rhombohedral Sn6ScTe8 in R-3 by r2SCAN+rVV10 → shear modulus 7 GPa, Young's modulus 18 GPa
hexagonal AlCuY in P-62m by r2SCAN → shear modulus 45 GPa, Young's modulus 116 GPa
triclinic AuSb15Si16Te48 in P1 by r2SCAN+rVV10 → shear modulus 13 GPa, Young's modulus 34 GPa
tetragonal InAu5Sr in I-4m2 by r2SCAN+rVV10 → shear modulus 23 GPa, Young's modulus 65 GPa
monoclinic Ti2Hf2N3 in C2/m by PBEsol → shear modulus 136 GPa, Young's modulus 342 GPa
galena (PbS) in Fm-3m by r2SCAN → shear modulus 32 GPa, Young's modulus 81 GPa [observed: shear modulus 31.9 GPa (galena, 298 K, isotropic average), Young's modulus 70.2 GPa (rock salt, ultrasonic sound velocity)]
monoclinic SnTe5 in P2/m by r2SCAN → shear modulus 12 GPa, Young's modulus 32 GPa
ZnTi4N3 in P63/mmc by r2SCAN → shear modulus 125 GPa, Young's modulus 310 GPa
NaLi2AsO4 in Pmn21 by r2SCAN → shear modulus 33 GPa, Young's modulus 84 GPa
hexagonal RhB by r2SCAN → shear modulus 114 GPa, Young's modulus 304 GPa
monoclinic Ba3SbAs in P2_1/c by r2SCAN+rVV10 → shear modulus 13 GPa, Young's modulus 34 GPa
hexagonal AlZn2Pt in P6_3/mmc by r2SCAN → shear modulus 54 GPa, Young's modulus 144 GPa